1. amorphous indium gallium zinc oxide with an atomic ratio of In:Ga:Zn = 1:3:2, O atom (bonded to 1 In, 1 Ga and 1 Zn; 2.63 Å from the defect) at an O vacancy holding one H (charge -1; as H on metal; the missing O was bonded to 1 In, 1 Ga and 2 Zn; nearest metals Zn at 1.4 Å, Ga at 1.6 Å, Zn at 2.3 Å, In at 2.4 Å and Ga at 3.4 Å): HSE06 on r²SCAN geometries (remark: such values missed their lab check; a learned potential made the glass; it may ionize in a larger cell; metals trap two of the electrons, and in HSE06 such forms are almost never as stable as charge +1) C_Q(¹⁷O) 5.73 MHz
2. amorphous In-Ga-Zn oxide (In:Ga:Zn = 1:2:1), O atom (bonded to 2 In and 1 Ga; 3.71 Å from the defect) at interstitial H (charge +1; as a hydroxyl; nearest metals In at 2.7 Å, Ga at 2.9 Å, In at 2.9 Å, Ga at 3.2 Å and Ga at 3.3 Å): r²SCAN (remark: such values missed their lab check; a learned potential made the glass; includes a lasting rearrangement of the glass) C_Q(¹⁷O) 3.66 MHz, EFG asymmetry parameter η 0.87
3. low-density amorphous InGaZnO4 (4.75 g/cm³), O atom (bonded to 1 In and 3 Zn; 3.09 Å from the defect) at an O vacancy (charge 0; the missing O was bonded to 1 Ga and 2 Zn; nearest metals Ga at 1.5 Å, Zn at 1.7 Å, Zn at 2.8 Å, In at 3.1 Å and Ga at 3.6 Å): r²SCAN (remark: such values missed their lab check; a learned potential made the glass) C_Q(¹⁷O) -2.14 MHz, EFG asymmetry parameter η 0.69
4. amorphous Ga2O3, O atom (bonded to 3 Ga; 3.63 Å from the defect) at an O vacancy holding two H (charge +2; as one H on metal and a hydroxyl; the missing O was bonded to 3 Ga; nearest metals Ga at 1.8 Å, Ga at 1.9 Å, Ga at 2.4 Å, Ga at 3.1 Å and Ga at 3.5 Å): LAK on r²SCAN geometries (remark: such values missed their lab check; a learned potential made the glass) C_Q(¹⁷O) 4.08 MHz
5. amorphous In-Zn oxide (In:Zn = 1:3), O atom (bonded to 1 In and 2 Zn; 1.83 Å from the defect) at interstitial H (charge +1; as a hydroxyl; nearest metals Zn at 2.3 Å, In at 2.7 Å, Zn at 2.7 Å, Zn at 2.8 Å and In at 2.8 Å): HSE06 on r²SCAN geometries (remark: such values missed their lab check; a learned potential made the glass) C_Q(¹⁷O) 3.92 MHz
6. amorphous indium gallium zinc oxide with an atomic ratio of In:Ga:Zn = 3:1:2, O atom (bonded to 2 In and 2 Zn; 3.14 Å from the defect) at interstitial H (charge +1; as a hydroxyl; nearest metals In at 2.4 Å, In at 2.6 Å, In at 2.8 Å, In at 2.9 Å and In at 3.4 Å): r²SCAN (remark: such values missed their lab check; a learned potential made the glass) C_Q(¹⁷O) -2.67 MHz, EFG asymmetry parameter η 0.15
7. amorphous indium gallium zinc oxide with an atomic ratio of In:Ga:Zn = 2:1:1, O atom (bonded to 1 In and 2 Ga at 1.86 to 2.12 Å), no defects, quench #2: r²SCAN with semicore states (remark: such values missed their lab check; a learned potential made the glass) C_Q(¹⁷O) 5.72 MHz
8. amorphous In-Ga-Zn oxide (In:Ga:Zn = 5:1:6), O atom (bonded to 2 In and 2 Zn; 3.05 Å from the defect) at an O vacancy (charge 0; the missing O was bonded to 2 In and 1 Ga; nearest metals Ga at 1.5 Å, In at 1.8 Å, Zn at 3.2 Å, In at 3.3 Å and Zn at 3.4 Å): HSE06 on r²SCAN geometries (remark: such values missed their lab check; a learned potential made the glass; includes a lasting rearrangement of the glass) C_Q(¹⁷O) 2.09 MHz
9. amorphous In-Ga oxide (In:Ga = 1:1), O atom (bonded to 4 In; to 3 In without the defect; 2.98 Å from the defect) at an O vacancy holding one H (charge +1; as H on metal; the missing O was bonded to 1 In and 2 Ga; nearest metals Ga at 1.7 Å, In at 2.2 Å, Ga at 2.8 Å, In at 3.4 Å and Ga at 3.6 Å): LAK on r²SCAN geometries (remark: such values missed their lab check; a learned potential made the glass; includes a lasting rearrangement of the glass) C_Q(¹⁷O) -3.28 MHz
10. amorphous In-Ga oxide (In:Ga = 1:2), O atom (bonded to 2 In and 2 Ga; 3.53 Å from the defect) at interstitial H (charge +1; as a hydroxyl; nearest metals Ga at 2.3 Å, In at 2.5 Å, Ga at 2.7 Å, Ga at 2.8 Å and In at 3.1 Å): LAK on r²SCAN geometries (remark: such values missed their lab check; a learned potential made the glass) C_Q(¹⁷O) -2.67 MHz
11. amorphous In2O3 (a-In2O3), O atom (neighbours In at 2.04 Å (which has 4 O), In at 2.08 Å (6 O), In at 2.15 Å (5 O); 2.31 Å from the defect) at an O vacancy (charge 0; the missing O was bonded to 4 In; nearest metals In at 1.8 Å, In at 2.0 Å, In at 2.6 Å, In at 3.0 Å and In at 3.7 Å): r²SCAN (remark: such values missed their lab check; a learned potential made the glass; it may ionize in a larger cell) C_Q(¹⁷O) 3.62 MHz, EFG asymmetry parameter η 0.55
12. a-Ga-Zn-O (cation ratio Ga:Zn = 1:2), O atom (bonded to 4 Zn at 1.94 to 2.13 Å), no defects, quench #1: HSE06 on r²SCAN geometries (remark: such values missed their lab check; a learned potential made the glass) C_Q(¹⁷O) 3.91 MHz
13. a-In-Zn-O (cation ratio In:Zn = 1:2), O atom (bonded to 4 Zn; 3.77 Å from the defect) at an O vacancy holding two H (charge 0; as two H on metals; the missing O was bonded to 2 In and 2 Zn; nearest metals Zn at 1.9 Å, In at 2.1 Å, In at 2.2 Å, Zn at 3.0 Å and Zn at 3.3 Å): r²SCAN (remark: such values missed their lab check; a learned potential made the glass) C_Q(¹⁷O) -0.86 MHz, EFG asymmetry parameter η 0.51
14. amorphous In-Ga-Zn oxide (In:Ga:Zn = 4:2:3), O atom (bonded to 1 Ga and 2 Zn; 3.87 Å from the defect) at interstitial H (charge -1; as H on metal; nearest metals Ga at 1.8 Å, In at 1.8 Å, Zn at 2.5 Å, In at 2.8 Å and Ga at 2.8 Å): r²SCAN (remark: such values missed their lab check; a learned potential made the glass; usually not the lowest form at this charge) C_Q(¹⁷O) 4.82 MHz, EFG asymmetry parameter η 0.80
15. amorphous indium gallium zinc oxide with an atomic ratio of In:Ga:Zn = 2:2:1, O atom (bonded to 2 In and 1 Ga; 3.94 Å from the defect) at interstitial H (charge +1; as a hydroxyl; nearest metals Zn at 2.3 Å, In at 2.5 Å, Zn at 2.6 Å, In at 2.6 Å and In at 2.8 Å): LAK on r²SCAN geometries (remark: such values missed their lab check; a learned potential made the glass) C_Q(¹⁷O) 4.47 MHz
16. amorphous In-Ga-Zn oxide (In:Ga:Zn = 3:2:1), O atom (bonded to 1 In and 2 Ga at 1.85 to 2.12 Å), defect-free, quenched sample 2: HSE06 on r²SCAN geometries (remark: such values missed their lab check; a learned potential made the glass) C_Q(¹⁷O) 4.88 MHz
17. amorphous indium gallium zinc oxide with an atomic ratio of In:Ga:Zn = 2:1:2, O atom (bonded to 1 In, 1 Ga and 2 Zn; 3.23 Å from the defect) at interstitial H (charge -1; as a hydroxyl; nearest metals Zn at 2.4 Å, Ga at 2.5 Å, Ga at 2.6 Å, In at 2.8 Å and Ga at 2.8 Å): LAK on r²SCAN geometries (remark: such values missed their lab check; a learned potential made the glass; the structure isn't a minimum in HSE06; it may ionize in a larger cell; metals trap two of the electrons, and in HSE06 such forms are almost never as stable as charge +1; includes a lasting rearrangement of the glass) C_Q(¹⁷O) 4.29 MHz
18. a-Ga-Zn-O (cation ratio Ga:Zn = 1:5), O atom (bonded to 1 Ga and 3 Zn; 3.28 Å from the defect) at an O vacancy (charge 0; the missing O was bonded to 4 Zn; nearest metals Zn at 1.4 Å, Zn at 1.9 Å, Zn at 1.9 Å, Ga at 3.3 Å and Zn at 3.5 Å): LAK on r²SCAN geometries (remark: such values missed their lab check; a learned potential made the glass) C_Q(¹⁷O) 2.14 MHz
19. amorphous Ga-Zn oxide (Ga:Zn = 2:1), O atom (bonded to 2 Ga; to 2 Ga and 1 Zn without the defect; 2.49 Å from the defect) at an O vacancy holding two H (charge +2; as one H on metal and a hydroxyl; the missing O was bonded to 3 Ga; nearest metals Ga at 1.6 Å, Ga at 2.0 Å, Ga at 2.7 Å, Ga at 3.4 Å and Ga at 3.4 Å): r²SCAN (remark: such values missed their lab check; a learned potential made the glass; includes a lasting rearrangement of the glass) C_Q(¹⁷O) -6.04 MHz, EFG asymmetry parameter η 0.25
20. amorphous indium gallium zinc oxide with an atomic ratio of In:Ga:Zn = 1:1:2, O atom (bonded to 3 Ga; 2.86 Å from the defect) at an O vacancy (charge +2; the missing O was bonded to 1 In and 2 Ga; nearest metals In at 2.2 Å, Ga at 3.0 Å, Ga at 3.0 Å, Zn at 3.1 Å and Ga at 3.4 Å): HSE06 on r²SCAN geometries (remark: such values missed their lab check; a learned potential made the glass) C_Q(¹⁷O) 5.76 MHz
21. amorphous indium gallium zinc oxide with an atomic ratio of In:Ga:Zn = 1:1:4, O atom (bonded to 1 Ga and 3 Zn at 1.82 to 2.44 Å), no defects, quench #2: LAK on r²SCAN geometries (remark: such values missed their lab check; a learned potential made the glass) C_Q(¹⁷O) 2.09 MHz
22. amorphous In-Ga-Zn oxide (In:Ga:Zn = 3:1:1), O atom (bonded to 4 In; 2.80 Å from the defect) at interstitial H (charge -1; as H on metal; nearest metals In at 1.8 Å, In at 2.2 Å, Ga at 2.6 Å, In at 2.8 Å and In at 3.4 Å): HSE06 on r²SCAN geometries (remark: such values missed their lab check; a learned potential made the glass; usually not the lowest form at this charge; includes a lasting rearrangement of the glass) C_Q(¹⁷O) -2.89 MHz